crystal	case	functional	newly formed C-Si bond length in the product (shorter of two) [angstrom]	r(C-Si) of the longer of the two newly formed bonds in the final state [angstrom]
otherwise H-covered Si(001)-2×1 with rebonded SB steps	reaction C2H2(g) → C2H2* (addition to dangling bonds; one C atom bonds to each site) at the two atoms of the upper terrace's last dimer (bare Si and bare Si), 4.73 nm² cell	r²SCAN+rVV10	1.90	1.90